| Compound | Space group | Case | expt. | Theory | Remark | Result |
|---|---|---|---|---|---|---|
| TiMo3 | Fm-3m | (110) surface plane, film thickness 6.6 Å | - | PBEsol | - | average DOS within approximately ±0.2 eV of the Fermi level 1.182 states/eV per atom |
| TiZnGa | P-6m2 | (11-20) surface, 16.7 Å film | - | HSEsol | - | average DOS within approximately ±0.2 eV of the Fermi level 0.359 states/eV per atom |
| Ca2YGa6 | P6/mmm | (10-10) surface plane, film thickness 6.3 Å | - | LDA | doubtful | average DOS within approximately ±0.2 eV of the Fermi level 0.628 states/eV per atom |
| ScAl2Si2 | P-3m1 | (0001) surface plane, film thickness 6.2 Å | - | HSE06 | - | average DOS within approximately ±0.2 eV of the Fermi level 0.433 states/eV per atom |
| Ca2In2Bi3 | C2/m | (100) surface, 8.1 Å film | - | PBEsol | - | average DOS within approximately ±0.2 eV of the Fermi level 0.633 states/eV per atom |
| ThPtAl | P-62m | (10-10) surface plane, film thickness 18.7 Å | - | HSE06 | - | average DOS within approximately ±0.2 eV of the Fermi level 0.408 states/eV per atom |
| Cd2SeTe | P4/nmm | - | - | r2SCAN | - | average DOS within approximately ±0.2 eV of the Fermi level 0.217 states/eV per atom |
| VPdTe4 | Cm | freestanding sheet, 1 layer thick | - | MS0 | - | average DOS within approximately ±0.2 eV of the Fermi level 0.316 states/eV per atom; spin polarization near the Fermi level -10.31 %; maximum spin magnetic moment on a single atom 1.455 Bohr magnetons |
| CuSe2 | P63/mmc | (0001) surface, 9.7 Å film | - | SCAN+rVV10 | - | average DOS within approximately ±0.2 eV of the Fermi level 0.919 states/eV per atom |
| VRu2Zn | Fm-3m | - | - | r2SCAN+SOC | - | average DOS within approximately ±0.2 eV of the Fermi level 0.842 states/eV per atom; average Fermi velocity 3.370 10⁵ m/s |
| MnAl | I41/amd | - | MnAl (τ, P4/mmm): ordered moment = 1.94 μB (for Mn) | MS1 | - | average DOS within approximately ±0.2 eV of the Fermi level 0.348 states/eV per atom; average Fermi velocity 4.676 10⁵ m/s; spin polarization near the Fermi level -18.77 %; maximum spin magnetic moment on a single atom 3.002 Bohr magnetons |
| Rb3NiO2 | P42/mnm | (100) surface plane, film thickness 6.2 Å | - | r2SCAN | - | average DOS within approximately ±0.2 eV of the Fermi level 0.664 states/eV per atom; maximum spin magnetic moment on a single atom 1.006 Bohr magnetons |
| ScNbCo2 | P4/mmm | - | - | PBEsol | - | average DOS within approximately ±0.2 eV of the Fermi level 1.104 states/eV per atom; average Fermi velocity 2.375 10⁵ m/s; spin polarization near the Fermi level 7.83 %; arithmetic mean of the Voigt and Reuss shear moduli 39.48 GPa; Hill Young's modulus E_H 107.8 GPa; C11 158.9 GPa |
| La4Y4Sc | I4/mmm | - | - | r2SCAN-L | - | average DOS within approximately ±0.2 eV of the Fermi level 1.765 states/eV per atom |
| W3MoC4 | Imm2 | (100) surface, 4.3 Å film | - | WC | - | average DOS within approximately ±0.2 eV of the Fermi level 0.707 states/eV per atom |
| Hf2ZrCoCu2Al3 | Amm2 | - | - | r2SCAN | - | average DOS within approximately ±0.2 eV of the Fermi level 0.648 states/eV per atom |
| V2Al3 | P4/m | (100) surface plane, film thickness 9.0 Å | - | PBEsol | - | average DOS within approximately ±0.2 eV of the Fermi level 0.785 states/eV per atom |
| Ba5AgZn4 | P4/mmm | - | - | PBEsol | - | average DOS within approximately ±0.2 eV of the Fermi level 0.843 states/eV per atom; arithmetic mean of the Voigt and Reuss shear moduli 16.20 GPa; Hill Young's modulus E_H 40.00 GPa; C11 44.20 GPa; C12 15.80 GPa; C13 16.09 GPa |
| FePt2Ni | I-4m2 | (100) surface plane, film thickness 9.3 Å | - | HISS | - | average DOS within approximately ±0.2 eV of the Fermi level 0.281 states/eV per atom; spin polarization near the Fermi level -12.46 %; maximum spin magnetic moment on a single atom 3.655 Bohr magnetons |
| MgPtPdGe | F-43m | (110) surface plane, film thickness 4.4 Å | - | r2SCAN | - | average DOS within approximately ±0.2 eV of the Fermi level 0.563 states/eV per atom |
| TaMo | C2/m | (010) surface, 6.8 Å film | - | PBEsol | - | average DOS within approximately ±0.2 eV of the Fermi level 1.073 states/eV per atom |
| Zr3Co2Ga4 | C2/m | (010) surface plane, film thickness 8.1 Å | - | r2SCAN+rVV10 | - | average DOS within approximately ±0.2 eV of the Fermi level 0.686 states/eV per atom |
| BaPtSi3 | I4mm | - | - | HSE06 | - | average DOS within approximately ±0.2 eV of the Fermi level 0.294 states/eV per atom |
| Zr3NbBi | - | thin (001)-oriented layer, ≈11-Å-thick layer with the outermost Bi substituted by As, indices in the ordered crystal's lattice basis | - | PBEsol | - | average DOS within approximately ±0.2 eV of the Fermi level 1.253 states/eV per atom |
| CaNbB4 | P6/mmm | (11-20) surface plane, film thickness 4.6 Å | - | HSE12s | doubtful | average DOS within approximately ±0.2 eV of the Fermi level 0.219 states/eV per atom |
| YIrGa | Pnma | (001) surface plane, film thickness 7.7 Å | - | r2SCAN+SOC | - | average DOS within approximately ±0.2 eV of the Fermi level 0.777 states/eV per atom |
| Sc3PdO | Cmcm | (110) surface plane, film thickness 9.5 Å | - | r2SCAN | - | average DOS within approximately ±0.2 eV of the Fermi level 0.781 states/eV per atom |
| Nb3B2 | P4/mbm | (101) surface plane, film thickness 7.2 Å | - | r2SCAN | - | average DOS within approximately ±0.2 eV of the Fermi level 0.509 states/eV per atom |
| RhPd2Cu5 | I4/mmm | (100) surface plane, film thickness 7.6 Å | - | r2SCAN | doubtful | average DOS within approximately ±0.2 eV of the Fermi level 0.838 states/eV per atom |
| PtTe5 | - | thin (100)-oriented layer, around 10 angstroms thick, outermost tellurium swapped out for selenium | - | r2SCAN | - | average DOS within approximately ±0.2 eV of the Fermi level 0.486 states/eV per atom |
| SrMg2Au | Cmcm | (110) surface plane, film thickness 16.4 Å | - | r2SCAN | doubtful | average DOS within approximately ±0.2 eV of the Fermi level 0.634 states/eV per atom |
| Ag4Zn5Al | P4/mmm | - | - | PBEsol | - | average DOS within approximately ±0.2 eV of the Fermi level 0.277 states/eV per atom |